First-principles data

Ba4O3 (#166), (01-12) surface, outermost layer half a layer of O, subsurface Ba by r²SCAN+rVV10 => vertical relaxation of surface oxygen (negative towards the centre of the slab) -1.51 angstrom
alpha-pentatantalum trisilicide, (0 0 1) surface, outermost layer half a layer of Si, subsurface 2 Ta by DFT-r2SCAN => vertical relaxation of surface silicon (negative towards the centre of the slab) -0.23 angstrom
C20H32CdN4O6S2 (#2), (1 1 0) surface, outermost layer OH2, subsurface OH2 and CH by r²SCAN+rVV10 => vertical relaxation of surface hydrogen (negative towards the centre of the slab) 0.04 angstrom, vertical relaxation of surface oxygen (negative towards the centre of the slab) -0.09 angstrom
CuNbF6 (Fm-3m), (110) surface, ending in 2 F over CuNbF2 by DFT-r2SCAN => vertical relaxation of surface fluorine (negative towards the centre of the slab) -0.02 angstrom
Ni2GaO4 (#227), (1 0 0) surface, outermost layer half a layer of Ga, subsurface Ni2O4 by DFT-r2SCAN => vertical relaxation of surface gallium (negative towards the centre of the slab) -1.21 angstrom
LiBaSb (#194), (10-10) surface, outermost layer half a layer of Ba, subsurface LiSb by r²SCAN+rVV10 => vertical relaxation of surface barium (negative towards the centre of the slab) -0.74 angstrom
InGeSe3 (#162), (0001) surface, outermost layer 3 Se, subsurface Ge by r²SCAN+rVV10 => vertical relaxation of surface selenium (negative towards the centre of the slab) 0.00 angstrom
manganese antimonate (#162), (10-11) surface, outermost layer O, subsurface O and Sb by r²SCAN+U => vertical relaxation of surface oxygen (negative towards the centre of the slab) -0.02 angstrom
MnCo2Ga3 (#123), (1 0 3) surface, outermost layer MnCoGa2, subsurface CoGa by DFT-r2SCAN => vertical relaxation of surface gallium (negative towards the centre of the slab) 0.15 angstrom, vertical relaxation of surface manganese (negative towards the centre of the slab) -0.04 angstrom, vertical relaxation of surface cobalt (negative towards the centre of the slab) 0.08 angstrom
MnSiO3 (Pbcn), (001) surface, ending in O over SiO by r²SCAN+U => vertical relaxation of surface oxygen (negative towards the centre of the slab) -0.16 angstrom
Rb2NaMnO4 (P21/m), (100) surface, ending in Na over 2 O by r²SCAN+U => vertical relaxation of surface sodium (negative towards the centre of the slab) -0.15 angstrom
Sr3Bi2O (#63), (0 2 1) surface, outermost layer O, subsurface Sr by r²SCAN+rVV10 => vertical relaxation of surface oxygen (negative towards the centre of the slab) -0.24 angstrom
Ca5Pd2In (#140), (1 1 0) surface, outermost layer half a layer of Ca4Pd2, subsurface Pd by DFT-r2SCAN => vertical relaxation of surface calcium (negative towards the centre of the slab) -0.28 angstrom, vertical relaxation of surface palladium (negative towards the centre of the slab) -0.33 angstrom
BiSc3S6 (#11), (0 0 1) surface, outermost layer Sc, subsurface S by DFT-r2SCAN => vertical relaxation of surface scandium (negative towards the centre of the slab) -0.51 angstrom
Ca2RhAl3 (P63/mmc), (0001) surface, ending in half a plane of Rh over Ca by DFT-r2SCAN => vertical relaxation of surface rhodium (negative towards the centre of the slab) -0.47 angstrom
CuAu-I InAlAs2, (0 0 1) surface, outermost layer half a layer of In, subsurface As by r²SCAN+rVV10 => vertical relaxation of surface indium (negative towards the centre of the slab) -1.18 angstrom
Na2Hf(OH)6 (#148), (01-12) surface, outermost layer H, subsurface O and Na by r²SCAN+rVV10 => vertical relaxation of surface hydrogen (negative towards the centre of the slab) 0.11 angstrom
As4Se2S3 (#15), (0 1 0) surface, outermost layer S, subsurface Se2S2 by r²SCAN+rVV10 => vertical relaxation of surface sulfur (negative towards the centre of the slab) -0.06 angstrom
Sc2ZrMoO8 (Cmmm), (112) surface, ending in O over 3 O by DFT-r2SCAN => vertical relaxation of surface oxygen (negative towards the centre of the slab) -0.09 angstrom
CuAlTeS (#9), (0 1 0) surface, outermost layer Cu, subsurface TeS by DFT-r2SCAN => vertical relaxation of surface copper (negative towards the centre of the slab) -0.71 angstrom
ZrNb3O6 (#148), (21-34) surface, outermost layer Zr0.5Nb0.5O2 (out of ZrNb3O6), subsurface Zr0.5Nb2.5O4 (out of ZrNb3O6) and ZrNb3O6 by DFT-r2SCAN => vertical relaxation of surface niobium (negative towards the centre of the slab) -0.02 angstrom, vertical relaxation of surface zirconium (negative towards the centre of the slab) -0.25 angstrom
FeNi4 (I4/m), (121) surface, ending in FeNi4 over FeNi4 by DFT-r2SCAN => vertical relaxation of surface nickel (negative towards the centre of the slab) -0.04 angstrom, vertical relaxation of surface iron (negative towards the centre of the slab) 0.00 angstrom
Zr4GaN2 (Cmcm), (130) surface, ending in Ga over Zr by DFT-r2SCAN => vertical relaxation of surface gallium (negative towards the centre of the slab) 0.21 angstrom
SrAs2O6 (#193), (10-10) surface, outermost layer 2 O, subsurface As by DFT-r2SCAN => vertical relaxation of surface oxygen (negative towards the centre of the slab) 0.34 angstrom